Within ωB97M-V/SMD//B3LYP-D4, H2O2-mediated cleavage of the Zr–N bond in aqueous solution (O–O bond preserved, oxidised zirconium nitride surface modelled as a Zr(OH)3-NHZr(OH)3 cluster) (3 additional explicit H₂O, etchant at 1 mol L⁻¹, path starting with binding of the new group at the metal center) (remark: this method missed its lab check; includes the metal's uptake of water; the metal may hold too few waters; forms with a further bridge, which can be much lower, were left out) is found to have a Gibbs free energy of TS4 (Zr–N cleavage and H transfer) relative to the separated reactants at 25 °C of -118.0 kJ/mol and a Gibbs free energy change from the separated reactants to the product complex at 25 °C of -219.7 kJ/mol.

Within LC-ωPBE-D3(BJ)/SMD//B3LYP-D4, H3PO4(aq) cleavage of the Si-O linkage in SiF3-OAl(OH)3⁻, a cluster representing Al silicate (1 M etchant, 3 more waters treated explicitly, associative channel) (remark: this method missed its lab check; includes the metal's uptake of water; the metal may hold too few waters; forms with a further bridge, which can be much lower, were left out) is found to have a ΔG_TS4 relative to the sum of the isolated reactants (H transfer, T = 25 °C) of -8.5 kJ/mol, a ΔG(INT4) vs. separated reactants (adduct, 25 °C) of -8.3 kJ/mol, a free-energy difference at 25 °C (fifth transition state, with Si–O cleavage, minus separated reactants) of 26.6 kJ/mol and a Gibbs free energy change from the separated reactants to the product complex at 25 °C of -5.6 kJ/mol.